- RuAu3 (Pm-3m): r2SCAN average volume per atom 17 Å^3/atom